When SnHgSeTe (space group I-4m2) is calculated with DFT-PBEsol, the ΔHf is -0.22 eV per atom.